Simulation summary

We ran r2SCAN with a full core hole on an O atom (of a hydroxyl; neighbours Ga at 1.88 Å (which has 4 O), In at 2.12 Å (6 O); H at 0.994 Å; 0.99 Å from the defect) at interstitial H (charge +1; as a hydroxyl; nearest metals Ga at 2.5 Å, In at 2.7 Å, In at 2.7 Å, Ga at 2.8 Å and In at 3.1 Å) in a-InGaO (In:Ga = 1:1) (remark: such values missed their lab check; a learned potential made the glass) and found that its O K-edge XAS onset shift vs. the same atom in the defect-free structure is 1.79 eV and its shift in the center of gravity of the O K-edge absorption relative to the same atom without the defect is 1.19 eV.
When an O atom (neighbours Zn at 1.90 Å (which has 4 O), Ga at 1.92 Å (4 O), Zn at 1.96 Å (4 O), In at 2.27 Å (6 O); 2.8 Å from the defect) at an O vacancy (charge +2; the missing O was bonded to 2 In and 1 Zn; nearest metals Zn at 2.4 Å, Zn at 2.6 Å, In at 2.7 Å, In at 3.0 Å and In at 3.1 Å) in In-Ga-Zn oxide (amorphous, 2:1:3 metal atomic ratio) is calculated with r2SCAN with half a core hole (remark: such values missed their lab check; a learned potential made the glass), the O K-edge XAS onset shift vs. the same atom in the defect-free structure is -0.62 eV and the shift in the center of gravity of the O K-edge absorption relative to the same atom without the defect is -0.27 eV.
We ran r2SCAN with half a core hole on an O atom (of a hydroxyl; neighbours Ga at 1.96 Å (which has 5 O), In at 2.15 Å (6 O); H at 0.995 Å; 1.0 Å from the defect) at interstitial H (charge +1; as a hydroxyl; nearest metals Ga at 2.4 Å, Ga at 2.5 Å, In at 2.5 Å, Ga at 2.8 Å and Ga at 2.9 Å) in amorphous In-Ga oxide (In:Ga = 1:5) (remark: such values missed their lab check; a learned potential made the glass) and found that its O K-edge XAS onset shift vs. the same atom in the defect-free structure is 1.77 eV and its shift in the center of gravity of the O K-edge absorption relative to the same atom without the defect is 1.22 eV.
When an O atom (neighbours Zn at 1.97 Å (which has 4 O), Zn at 1.97 Å (4 O), Ga at 2.00 Å (5 O), Zn at 2.08 Å (4 O); 2.56 Å from the defect) at an O vacancy (charge +2; the missing O was bonded to 4 Zn; nearest metals Zn at 1.9 Å, Zn at 2.2 Å, Zn at 2.4 Å, Zn at 2.7 Å and Zn at 2.9 Å) in amorphous In-Ga-Zn oxide (In:Ga:Zn = 1:1:2) is calculated with LAK with a full core hole on r2SCAN geometries (remark: such values missed their lab check; a learned potential made the glass), the O K-edge XAS onset shift vs. the same atom in the defect-free structure is -0.27 eV and the shift in the center of gravity of the O K-edge absorption relative to the same atom without the defect is -0.06 eV.